First-principles data

When the recoil ejection of F from the surface of (110)-oriented Si slab with one Si-H bond per top atom, to which 1.6 HF per nm² is then added (F knocked outward at 0° to the surface normal, no atom higher, 1 F-Si bond to the substrate, 1.25 nm² supercell at 0 K) is calculated with r²SCAN (remark: this method missed its lab check on differences between elements' cohesive energies), the frozen-atom removal energy (to take neutral F far away with every atom frozen) is 6.57 eV.

We ran r²SCAN on the recoil ejection of F from the surface of aminated monoclinic HfO2(001), with 3.8 bridging NH2 and 3.8 bridging OH per nm², then modified (added HF: 5.7 per nm²) (kick along the outward normal to the F atom, which has 1 F-Hf bond to the surface and lies 2.32 Å below the highest atom, 1.06 nm² cell at 0 K) (remark: not checked against measurements) and found that its frozen-atom removal energy (to take neutral F far away with every atom frozen) is 7.34 eV.

When the recoil ejection of Si(OH) from the surface of Si0.5Ge0.5(100), with OH on each dimer's Si and H on its Ge, on alternate sides of the row (kick along the outward normal to the group Si(OH) as a whole, which has 2 Si-Si and 1 Si-Ge bonds to the surface and whose Si lies 2.18 Å below the highest atom, 1.22 nm² cell at 0 K) is calculated with RPBE on r2SCAN geometries (remark: not checked against measurements), the frozen-atom removal energy (to take neutral Si(OH) far away with every atom frozen) is 5.32 eV.

We ran r²SCAN on the recoil ejection of Cl from the surface of Cl-modified Ge(100) (6.3 Cl atoms/nm² added to the clean p(2×2) buckled-dimer surface) (Cl knocked outward at 0° to the surface normal, no atom higher, 1 Cl-Ge bond to the substrate, 1.28 nm² supercell at 0 K) (remark: this method missed its lab check on differences between elements' cohesive energies) and found that its frozen-atom removal energy (to take neutral Cl far away with every atom frozen) is 3.52 eV.

We ran PBEsol on r2SCAN geometries on the recoil ejection of H2O from the surface of 9.7 nm⁻² geminal-silanol α-quartz SiO<sub>2</sub>(0001) modified by 1.4 nm⁻² HF (outward-normal kick to the whole H<sub>2</sub>O, not covalently bound to the surface, H topmost, 1.44 nm² surface cell at 0 K) (remark: not checked against measurements) and found that its frozen-atom removal energy (to take neutral H2O far away with every atom frozen) is 0.75 eV.

We ran r²SCAN on the recoil ejection of Zr from the surface of restructured clean monoclinic ZrO<sub>2</sub>(001) slab (momentum imparted along the outward normal to Zr lying 0.92 Å below the uppermost atom and held to the surface by 5 Zr-O bonds, 1.07 nm² surface cell at 0 K) (remark: not checked against measurements; the free atom's calculated spin isn't the real one's) and found that its frozen-atom removal energy (to take neutral Zr far away with every atom frozen) is 22.19 eV.

When the recoil ejection of SiF2 from the surface of initially bare β-Si3N4(10-10), then modified (added HF: 6.8 per nm²) (recoil group: whole SiF<sub>2</sub>, direction: outward normal, Si-N bonds to surface: 2, depth of group's Si below highest atom: 2.26 Å, cell: 1.32 nm², temperature: 0 K) is calculated with r²SCAN (remark: not checked against measurements), the frozen-atom removal energy (to take neutral SiF2 far away with every atom frozen) is 8.16 eV.

When the recoil ejection of Nb from the surface of bare Nb(100) (kick along the outward normal to the Nb atom, which has 9 Nb-Nb bonds to the surface and is outermost, 0.87 nm² cell at 0 K) is calculated with r²SCAN (remark: this method missed its lab check on differences between elements' cohesive energies), the frozen-atom removal energy (to take neutral Nb far away with every atom frozen) is 6.94 eV.

When the recoil ejection of Al(OH) from the surface of AlN(0001), with OH on three in four of the top Al atoms and H2O on the rest (kick along the outward normal to the group Al(OH) as a whole, which has 3 Al-N bonds to the surface and whose Al lies 2.28 Å below the highest atom, 1.00 nm² cell at 0 K) is calculated with HSE06 on r2SCAN geometries (remark: not checked against measurements), the frozen-atom removal energy (to take neutral Al(OH) far away with every atom frozen) is 9.66 eV.